Calculated properties

- cubic W3In [Fm-3m]: r²SCAN ΔH_f 0.6 eV per atom
- hexagonal Ba6Si [P-62m]: r²SCAN mean atomic volume 54 Å^3/atom
- orthorhombic KMnMoO4F [Pna21]: r²SCAN (remark: not an altermagnet) maximum spin polarization of the current over all directions 0.00 %, largest altermagnetic splitting between spin-up and spin-down bands 0.00 eV, average altermagnetic spin splitting 0.000 eV
- trigonal Sc7Zr3S12 [P-3]: r2SCAN+rVV10 mass density 3.81 g/cm3, energy above the lowest-energy combination of other phases 88 meV/atom, cohesive energy 5.90 eV per atom, DOS at the Fermi level 0.50 per eV per atom
- orthorhombic Cs5BaMg6Mn6Bi12 [Pmmm]: r²SCAN mean atomic volume 34 Å^3/atom
- ZnPd2SiO5 [I41/a]: r²SCAN magnetization M 0.0 μB per atom
- rhombohedral CuGaO3 [R-3]: r²SCAN magnetization M 0.0 μB per atom
- TeSeO4 [Cc]: HSE computed band gap 4.2 eV
- orthorhombic ZnHfO3 [Imma]: r²SCAN mass density 7.79 g/cm3, energy above the lowest-energy combination of other phases 96 meV/atom, cohesive energy 6.11 eV per atom
- orthorhombic HfTiF7 [Amm2]: r2SCAN+U magnetization M 0.0 μB per atom
- Zr2TeBr2 [P63/mmc]: r2SCAN+D4 rigidity modulus 18 GPa, E-modulus 47 GPa
- ScCrTaO7 [P-1]: r2SCAN+rVV10 mass density 5.07 g/cm3, energy above the lowest-energy combination of other phases 21 meV/atom, cohesive energy 6.40 eV per atom
- monoclinic Cu2VO3 [P21]: r2SCAN+U mass density 5.60 g/cm3, energy above the lowest-energy combination of other phases 35 meV/atom
- stannite-type Cu2HgSiTe4: HSE06 with spin-orbit coupling minimum direct gap minus fundamental gap from HSE06 with spin-orbit coupling 0.03 eV, SOC-induced band gap narrowing (HSE06) 0.23 eV
- hexagonal Co3Ni [P63/mmc]: r²SCAN mean atomic volume 11 Å^3/atom
- monoclinic Sr5CoP4 [C2/m]: r²SCAN ΔH_f -1.1 eV per atom